Simulation summary

A Zn atom (bonded to 4 O; 3.15 Å from the defect) at an O vacancy (charge 0; the missing O was bonded to 1 In, 1 Ga and 1 Zn; nearest metals Ga at 1.7 Å, Zn at 1.8 Å, In at 2.4 Å, Zn at 3.2 Å and In at 3.4 Å) in InGaZnO4 (amorphous) was studied in r²SCAN (remark: such values missed their lab check; a learned potential made the glass), where its electric quadrupole interaction constant C_Q(⁶⁷Zn) equals 23.3 MHz and its electric field gradient asymmetry parameter equals 0.85.